Formula  Space group  Case  Method  Remark  Result
Ni$_3$CuSn$_3$ intermetallic  No. 8  -  LDA  -  density of states within about 0.2 eV of the Fermi energy 0.519 states/eV per atom
IrRhGe$_4$ (iridium rhodium germanide)  No. 141  (110)-oriented surface, thickness t = 4.2 Å  r2SCAN  -  density of states within about 0.2 eV of the Fermi energy 0.439 states/eV per atom
LaRhNiP$_2$ (lanthanum rhodium nickel phosphide)  No. 129  (100)-oriented surface, thickness t = 12.2 Å  HISS  -  density of states within about 0.2 eV of the Fermi energy 0.252 states/eV per atom
TiRu intermetallic  -  (110) slab, about 9 Å thick, with aluminum in place of the outermost titanium  LDA  -  density of states within about 0.2 eV of the Fermi energy 0.615 states/eV per atom
YPtNi intermetallic  No. 189  (10$\bar{1}$0)-oriented surface, thickness t = 17.6 Å  TM  -  density of states within about 0.2 eV of the Fermi energy 0.660 states/eV per atom
C1b NiMnSb  -  (110)-oriented surface, thickness t = 4.1 Å  LDA  -  density of states within about 0.2 eV of the Fermi energy 0.562 states/eV per atom; spin polarisation of the electronic states near the Fermi level 84.10 %; maximum local spin moment 3.828 μ_B
nickel monoboride (NiB)  No. 63  (001)-oriented surface, thickness t = 10.4 Å  PBEsol  -  density of states within about 0.2 eV of the Fermi energy 0.286 states/eV per atom
Sb1 Sc2 Se1  No. 59  (001)-oriented surface, thickness t = 13.8 Å  LDA  -  density of states within about 0.2 eV of the Fermi energy 0.553 states/eV per atom
gold (Au)  No. 166  (0001)-oriented surface, thickness t = 7.1 Å  PBEsol  -  density of states within about 0.2 eV of the Fermi energy 0.322 states/eV per atom
TaWN2  Cmc21  (110) surface, 4.1 Å film  PBEsol  -  density of states within about 0.2 eV of the Fermi energy 0.596 states/eV per atom
Sr3ZnIn  Cmcm  -  r2SCAN+D3(BJ)-ATM+SOC  -  density of states within about 0.2 eV of the Fermi energy 0.622 states/eV per atom
As1 C2 Ga1 Mn4  No. 187  (11$\bar{2}$0)-oriented surface, thickness t = 4.4 Å  HSE06  -  density of states within about 0.2 eV of the Fermi energy 0.263 states/eV per atom; spin polarisation of the electronic states near the Fermi level 7.58 %; maximum local spin moment 3.201 μ_B
TaTcIrAl intermetallic  No. 216  (110)-oriented surface, thickness t = 8.7 Å  r2SCAN  -  density of states within about 0.2 eV of the Fermi energy 0.509 states/eV per atom
Zr$_5$Se$_4$ (zirconium selenide)  No. 87  (110)-oriented surface, thickness t = 7.3 Å  r2SCAN  doubtful  density of states within about 0.2 eV of the Fermi energy 0.411 states/eV per atom
Cu$_3$Al intermetallic  No. 156  (11$\bar{2}$0)-oriented surface, thickness t = 4.0 Å  r2SCAN+D4  -  density of states within about 0.2 eV of the Fermi energy 0.451 states/eV per atom
Zr$_2$PdAl intermetallic  -  (110) slab, ca. 11 Å thick  PBEsol  -  density of states within about 0.2 eV of the Fermi energy 0.798 states/eV per atom
Co6 Ge4 Sc1 Si2  No. 191  (10$\bar{1}$1)-oriented surface, thickness t = 11.2 Å  PBEsol  -  density of states within about 0.2 eV of the Fermi energy 0.677 states/eV per atom
PtNiCu$_3$ intermetallic  No. 44  -  AM05  -  density of states within about 0.2 eV of the Fermi energy 0.720 states/eV per atom
Pt$_3$Ag$_2$ intermetallic  No. 164  -  HSE06  -  density of states within about 0.2 eV of the Fermi energy 0.485 states/eV per atom
IrCo$_3$Ni$_2$ intermetallic  No. 156  -  PBEsol  -  density of states within about 0.2 eV of the Fermi energy 1.218 states/eV per atom; spin polarisation of the electronic states near the Fermi level -37.29 %; polycrystalline shear modulus in the Voigt-Reuss-Hill approximation 119.0 GPa; Young's modulus (Voigt–Reuss–Hill average) 307.9 GPa; elastic tensor component C$_{11}$ 441.9 GPa; elastic tensor component C$_{12}$ 185.6 GPa
ZrRhAs  Pnma  (010) surface, 7.8 Å film  PBEsol  -  density of states within about 0.2 eV of the Fermi energy 0.585 states/eV per atom
CaGa$_4$ intermetallic  No. 139  (100)-oriented surface, thickness t = 6.5 Å  HSE06  -  density of states within about 0.2 eV of the Fermi energy 0.402 states/eV per atom
Zr4AuAg  P4/mmm  (101) surface, 12.5 Å film  r2SCAN  -  density of states within about 0.2 eV of the Fermi energy 0.773 states/eV per atom
YTe2  P4/nmm  -  WC  -  density of states within about 0.2 eV of the Fermi energy 0.190 states/eV per atom